Cu3Mn4LuO12 (space group Im-3) by r2SCAN meta-GGA → largest single-site spin moment (m_max) 3.320 μ_B